First-principles data

r²SCAN+rVV10 run on magnesium-doped wurtzite ZnS (41.7% of cation sites), cell and ions relaxed to zero stress, single Zn28Mg20S48 SQS cell finished: cell volume normalized per cation site = 41.29 Å³, c/a = 1.629, ū (cell-averaged internal parameter) = 0.3761
r²SCAN+rVV10 run on Tb-substituted polar orthorhombic ZrO2 with Tb on 18.8% of cation sites and 4.69% of the O sites vacant to compensate it, cell and ions relaxed to zero stress, single Zr26Tb6O61 SQS cell (remark: the polar phase is strongly distorted; a more distorted form of the stress-free polar phase is lower) finished: cell volume normalized per cation site = 34.87 Å³, avg. polar displacement of anions vs. ideal fluorite lattice sites = 0.185 Å
r²SCAN+rVV10 run on polar Pca2₁ Hf0.5Zr0.5O2 with cation-site Sc and anion-site H fractions of 3.12% and 1.56% respectively, cell and ions relaxed to zero stress, single Zr16Hf15ScO63H SQS cell finished: cell volume normalized per cation site = 33.47 Å³, avg. polar displacement of anions vs. ideal fluorite lattice sites = 0.285 Å
r²SCAN+rVV10 run on Al-substituted polar orthorhombic HfO2 with Al on 12.5% of cation sites and 3.12% of the O sites vacant to compensate it, (111) thin film, -2% epitaxial strain, one Hf28Al4O62 SQS supercell, lowest unconstrained path found for ferroelectric switching of 32 f.u. (remark: a more distorted form of the stress-free polar phase is lower; the saddle is unconfirmed) finished: transition-state volume per cation = 32.06 Å³, calculated VBM–CBM gap (at the transition state) = 4.3 eV
r²SCAN+rVV10 run on FE o-phase ZrO2 (Pca2_1) containing substitutional Al (12.5% of cations, filling adjacent bc cation planes in turn) and compensating O vacancies (3.12% of O sites), stress: 0, cell: Zr28Al4O62, polarization reversal path: lowest found without constraints, formula units switched: 32 (remark: the polar phase is strongly distorted) finished: transition-state volume per cation = 33.37 Å³, calculated VBM–CBM gap (at the transition state) = 3.8 eV
r²SCAN+rVV10 run on rock salt Al0.67Sc0.33N with Hf on 8.33% of the cation sites and C on 8.33% of the anion sites, stress-free, one quasi-random Al28Sc16Hf4C4N44 cell finished: cell volume normalized per cation site = 19.61 Å³
r²SCAN+rVV10 run on Na and Al co-doped wurtzite ZnO (25% and 25% of cation sites, respectively), cell and ions relaxed to zero stress, single Zn24Na12Al12O48 SQS cell finished: cell volume normalized per cation site = 23.85 Å³, c/a = 1.578, ū (cell-averaged internal parameter) = 0.3843
r²SCAN+rVV10 run on beryllium-doped wurtzite ZnO (8.33% of cation sites), (0001) thin film, +1% epitaxial strain, one Zn44Be4O48 SQS supercell, lowest unconstrained path found for ferroelectric switching of 48 f.u. finished: transition-state volume per cation = 22.94 Å³, ratio of lattice constants c/a at the transition state = 1.602, calculated VBM–CBM gap (at the transition state) = 1.4 eV
r²SCAN+rVV10 run on ZrO2 (Pca2₁) doped with Ce at 12.5% of the cation sublattice, (111) thin film, +2% epitaxial strain, one Zr28Ce4O64 SQS supercell, lowest unconstrained path found for ferroelectric switching of 32 f.u. finished: transition-state volume per cation = 35.41 Å³, calculated VBM–CBM gap (at the transition state) = 2.4 eV
r²SCAN+rVV10 run on gadolinium-doped wurtzite GaN (33.3% of cation sites), (0001) thin film, +1% epitaxial strain, one Ga32Gd16N48 SQS supercell, lowest unconstrained path found for ferroelectric switching of 48 f.u. (remark: 4f levels left out) finished: transition-state volume per cation = 27.59 Å³, ratio of lattice constants c/a at the transition state = 1.567, calculated VBM–CBM gap (at the transition state) = 1.8 eV